hexagonal Cu1 Dy1 Sn1 [P63/mmc], mobile electrons / HSE / Seebeck coefficient at 300 K (doping 1e+18 per cm³): -3 μV/K / Seebeck coefficient at 300 K (doping 1e+19 per cm³): -3 μV/K / Seebeck coefficient at 300 K (doping 1e+20 per cm³): -3 μV/K / Seebeck coefficient at 300 K (doping 1e+21 per cm³): -3 μV/K
tetragonal Co1 Fe1 Mn6 [P4/mmm] / r²SCAN / highest phonon frequency: 290 cm-1 / mean phonon frequency: 198 cm-1 / Debye temperature of the mean phonon frequency: 379 K / widest phonon gap: 0 cm-1 / zero point energy: 36.8 meV/atom / isochoric specific heat at 298 K: 0.415 J/(g K)
proustite (Ag3AsS3) / HSE06 with spin–orbit coupling / undoped Seebeck coefficient (900 K): 0 μV/K
tetragonal Si1 Te2 [I-42d], at 300 K / r2SCAN+rVV10 / lattice thermal conductivity (a): 2.9 W/(m K) / lattice thermal conductivity (b): 2.9 W/(m K) / lattice thermal conductivity (c): 3.7 W/(m K)
chalcopyrite-type NaPN2, at 300 K / r²SCAN / lattice thermal conductivity (a): 18 W/(m K) / lattice thermal conductivity (b): 18 W/(m K) / lattice thermal conductivity (c): 17 W/(m K)
monoclinic As1 S2 Sb2 [C2/m], hole transport / HSE06 with spin–orbit coupling / highest power factor over relaxation time (300 K): 2.3 ×10¹⁰ W/(m K² s) / highest power factor over relaxation time (600 K): 6.6 ×10¹⁰ W/(m K² s) / highest power factor over relaxation time (900 K): 13 ×10¹⁰ W/(m K² s)
L12 TiPt3, mobile electrons / r2SCAN with spin–orbit coupling (remark: The undoped crystal's own electrons and holes change the coefficient by 10 μV/K or more up to 10²¹ per cm³ at 300 K, up to 10²¹ at 600 K and up to 10²¹ at 900 K, and the second set's often at heavier doping and lower temperature too. Those values hang on the overlap, and on giving electrons and holes the same relaxation time. HSE06 gives these bands no gap) / Seebeck coefficient at 300 K (doping 1e+18 per cm³): -13 μV/K / Seebeck coefficient at 300 K (doping 1e+19 per cm³): -13 μV/K / Seebeck coefficient at 300 K (doping 1e+20 per cm³): -14 μV/K / Seebeck coefficient at 300 K (doping 1e+21 per cm³): -20 μV/K
Ge8Se7S [P-1] / r2SCAN+rVV10 and r2SCAN / strongest infrared line: 167 cm-1 / strongest infrared line's intensity: 1572 km/mol / total infrared intensity: 4879 km/mol / highest polar longitudinal frequency: 291 cm-1